compound, symmetry, system, functional, cell volume per atom [Å³ per atom]
Ru3IrNiAl5, P4mm, -, HSE06 hybrid DFT, 12.9
CaFeIrGe2, I-4m2, -0.75% biaxial strain in the (100) plane, r2SCAN meta-GGA, 17.4